DFT results

r2SCAN+rVV10 gives the reaction Si-H + H2O → Si-OH + H2 of one molecule with one Si-H bond in hydrogenated amorphous silicon carbide (SiC:H) with 42% H (modelled as Si40C44H60) (at one 1.49 Å bond picked for a low product, with the attacked Si bonded to 1 H and 3 C, and the leaving H to 1 Si, with the molecule beside it, before it reacts) (remark: the glass is a bond-switching model) a distance from the attacked Si to the leaving H of 1.50 Å, a distance from the attacked Si to the molecule's O of 4.63 Å, a distance from the molecule's O to the transferred H of 0.97 Å and a distance from the leaving H to the transferred H of 3.27 Å.

r2SCAN+rVV10 predicts that the reaction Si-H + H2O → Si-OH + H2 of one molecule with one Si-H bond in hydrogenated amorphous silicon carbonitride (a-SiCN:H, 39 at.% H, Si36N22C28H54 cell) (at one 1.5 Å bond picked for a low transition state, with the attacked Si bonded to 1 H, 1 N and 2 C, and the leaving H to 1 Si, with the molecule beside it, before it reacts) (remark: the glass is a bond-switching model) has a distance from the attacked Si to the leaving H of 1.50 Å, a distance from the attacked Si to the molecule's O of 4.11 Å, a distance from the molecule's O to the transferred H of 0.97 Å and a distance from the leaving H to the transferred H of 3.17 Å.

r2SCAN+rVV10 predicts that the reaction Si-H + H2O → Si-OH + H2 of one molecule with one Si-H bond in silicon-rich a-SiN:H ([H] = 13 at.%, cell composition Si52N56H16) (at one 1.49 Å bond picked as typical, with the attacked Si bonded to 1 H, 1 N and 2 Si, and the leaving H to 1 Si, with the molecule beside it, before it reacts) (remark: the glass is a bond-switching model) has a distance from the attacked Si to the leaving H of 1.49 Å, a distance from the attacked Si to the molecule's O of 4.91 Å, a distance from the molecule's O to the transferred H of 0.98 Å and a distance from the leaving H to the transferred H of 3.99 Å.

r2SCAN+rVV10 gives the reaction Si-H + H2O → Si-OH + H2 of one molecule with one Si-H bond in hydrogenated silicon nitride glass (SiN:H, H atomic fraction 20%) represented by Si44N62H26 (at one 1.47 Å bond picked as typical, with the attacked Si bonded to 1 H and 3 N, and the leaving H to 1 Si, with the molecule beside it, before it reacts) (remark: the glass is a bond-switching model) a distance from the attacked Si to the leaving H of 1.47 Å, a distance from the attacked Si to the molecule's O of 3.45 Å, a distance from the molecule's O to the transferred H of 0.98 Å and a distance from the leaving H to the transferred H of 3.57 Å.